compound; symmetry; system; method; remark; binding energy of the lowest-energy configuration found (positive = attractive) [eV]
ruthenium metal; P63/mmc, hexagonal; pair of substitutional manganese (replacing ruthenium) and interstitial oxygen atoms, 96-site supercell; PBEsol on rescaled r2SCAN geometries; "not checked against measurements; the functionals find different magnetic states"; 1.081